Computed values

rev-vdW-DF2 predicts that the band of the bend of SiH bonded to three Si (2 modes per cell) at the reacting site before the step Si-H* + HfCl4 → Si-HfCl3* + HCl on Si(111) with 100% of its topmost atoms present as Si–H (one H each) (1.2 nm² cell) has an intensity-weighted average harmonic wavenumber of 603 1/cm.
rev-vdW-DF2 gives the band of the umbrella of CH3 bonded to N (mixed with the antisymmetric deformation of CH3 bonded to N; 2 modes per cell) at the reacting site before the step NMe2* + H* → HNMe2 (earlier: HNMe2 dissociates at a bond to H) on bare Ru(0001) (1.0 nm² cell) (remark: such values missed their lab check in r2SCAN+rVV10) an intensity-weighted average harmonic wavenumber of 1402 1/cm.
r2SCAN+rVV10 gives the band of the C-H stretch of CH bonded to two C and Hf (5 modes per cell) at the reacting site after the step O-H* + HfCp(NMe2)3 → O-Hf(C5H5)(NMe2)2* + HNMe2 on low-cristobalite SiO2(101) (single-silanol coverage: 4.9 nm⁻²) (1.6 nm² cell) (remark: such values missed their lab check in r2SCAN+rVV10; the product may have lower forms) an intensity-weighted average harmonic wavenumber of 3226 1/cm, an anharmonic frequency (Morse estimate) of 3102 1/cm and a harmonic frequency with H replaced by D of 2396 1/cm.
r2SCAN+rVV10 gives a loss peak (mostly the bend of OH bonded to two Hf) in the infrared difference spectrum (after less before, reacting groups only, field normal to the surface, 20 cm-1 line width) of the step O-H* + HfCl4 → O-HfCl3* + HCl on hydroxyl-terminated monoclinic HfO2(-111) with 2.3 terminal and 2.3 bridged OH per nm² (1.3 nm² cell) (remark: such values missed their lab check in r2SCAN+rVV10; the product may have lower forms) a harmonic vibrational wavenumber ν̃ of 1079 1/cm.